DFT results

Compound; System; Functional; Remark; Result
amorphous In-Ga oxide (In:Ga = 3:1); O atom (bonded to 2 In and 2 Ga at 1.86 to 2.20 Å), defect-free, quenched sample 3; LAK on r2SCAN geometries; "such values missed their lab check; a learned potential made the glass"; quadrupole coupling C_Q of ¹⁷O 1.85 MHz
interface between Si2N2O and Si(001); Si dangling bond (backed by three Si, a centre of the Pb family) near the interface, 0.8 Å into the Si from interface 1, total charge +1, reaction: among the atoms of Si-H + H in a bond of the channel, a step that breaks Si-H and forms Si-Si and H-H; DFT-HSE06; "one path at one site in one model; the H2 is bound to the site; this method missed its lab check"; "energy of the initial state relative to the neutral dangling bond alone, H2 in the gas and a hole at the valence edge of Si -0.45 eV; energy of the final state relative to the neutral dangling bond alone, H2 in the gas and a hole at the valence edge of Si 0.12 eV"